Computed values

cubic intermetallic NbWMo2 [#225] (on the lattice of NbWCr2) was studied in PBEsol, where its density of electronic states g(E) within roughly 0.2 eV on either side of the Fermi level equals 0.478 states/eV per atom.
trigonal Zr3TiC2Sn2 [#156] was studied in PBEsol, where its density of electronic states g(E) within roughly 0.2 eV on either side of the Fermi level equals 0.418 states/eV per atom, its G_VRH equals 89.54 GPa, its isotropic Young's modulus in the Voigt–Reuss–Hill (VRH) scheme equals 221.3 GPa, its stiffness matrix element C11 equals 247.4 GPa, its stiffness matrix element C12 equals 61.32 GPa and its stiffness matrix element C13 equals 98.14 GPa.
RhNi6Cu [P4/mmm] was studied in PBEsol, where its density of electronic states g(E) within roughly 0.2 eV on either side of the Fermi level equals 1.329 states/eV per atom, its spin polarization around the Fermi energy equals -49.96 % and its largest local magnetic moment (spin contribution) equals 0.729 μB.
Ti3Pt [Pm-3n] was studied in r²SCAN, where its density of electronic states g(E) within roughly 0.2 eV on either side of the Fermi level equals 1.196 states/eV per atom, its G_VRH equals 57.81 GPa, its isotropic Young's modulus in the Voigt–Reuss–Hill (VRH) scheme equals 155.8 GPa, its stiffness matrix element C11 equals 262.2 GPa, its stiffness matrix element C12 equals 123.4 GPa and its stiffness matrix element C44 equals 51.17 GPa.
hexagonal Hf2CAs [#194] (+2% biaxial strain in the (0001) plane, other dimensions held) was studied in SCAN, where its density of electronic states g(E) within roughly 0.2 eV on either side of the Fermi level equals 0.428 states/eV per atom.
orthorhombic intermetallic Nb3V3Fe2 [#69] (Fmmm order with 50% unlike pairs) was studied in r²SCAN, where its density of electronic states g(E) within roughly 0.2 eV on either side of the Fermi level equals 0.644 states/eV per atom and its energy relative to the Fmmm ordering with 75% unlike pairs equals -24.92 meV/atom.
hexagonal magnesium bismuth nitride (MgBi2N) [#194] was studied in LAK (remark: doubtful), where its density of electronic states g(E) within roughly 0.2 eV on either side of the Fermi level equals 0.372 states/eV per atom.
Mo5W4Al [P4/mmm] was studied in r²SCAN, where its density of electronic states g(E) within roughly 0.2 eV on either side of the Fermi level equals 0.681 states/eV per atom, its G_VRH equals 114.3 GPa, its isotropic Young's modulus in the Voigt–Reuss–Hill (VRH) scheme equals 298.9 GPa, its stiffness matrix element C11 equals 458.2 GPa, its stiffness matrix element C12 equals 163.8 GPa and its stiffness matrix element C13 equals 176.7 GPa.
Within HSE06, rhombohedral intermetallic Zr2Ta3Cr [#166] (+2.4% uniaxial strain along [1-100]) is found to have a density of electronic states g(E) within roughly 0.2 eV on either side of the Fermi level of 0.724 states/eV per atom.
monoclinic vanadium rhenium sulfide (V2ReS6) [#8] (-0.75% uniaxial strain along [010]) was studied in rVV10, where its density of electronic states g(E) within roughly 0.2 eV on either side of the Fermi level equals 0.467 states/eV per atom, its strain energy equals 0.582 meV/atom and its uniaxial stress (+ tensile, − compressive) equals -1.363 GPa.
orthorhombic intermetallic MgLa2Co2 [#65] (+2.4% uniaxial strain along [001]) was studied in BEEF-vdW, where its density of electronic states g(E) within roughly 0.2 eV on either side of the Fermi level equals 1.045 states/eV per atom, its spin polarization around the Fermi energy equals -29.23 % and its largest local magnetic moment (spin contribution) equals 0.976 μB.
Within LDA, hexagonal lutetium indium gallium nitride (Lu4InGaN2) [#187] (on the lattice of Y4InGaN2) is found to have a density of electronic states g(E) within roughly 0.2 eV on either side of the Fermi level of 0.518 states/eV per atom.
Within HSE06, tetragonal intermetallic Ca5Au4Cd [#123] (remark: doubtful) is found to have a density of electronic states g(E) within roughly 0.2 eV on either side of the Fermi level of 0.449 states/eV per atom.
Within HSE06, trigonal tantalum chromium tungsten carbide (Ta3CrW2C3) [#156] is found to have a density of electronic states g(E) within roughly 0.2 eV on either side of the Fermi level of 0.274 states/eV per atom.
Within LDA, rhombohedral IrPtGe2Si2 [#166] (on the lattice of IrNiGe2Si2) is found to have a density of electronic states g(E) within roughly 0.2 eV on either side of the Fermi level of 0.198 states/eV per atom.
orthorhombic barium palladium phosphide (BaPdP2) [#63] was studied in vdW-DF-cx, where its density of electronic states g(E) within roughly 0.2 eV on either side of the Fermi level equals 0.357 states/eV per atom.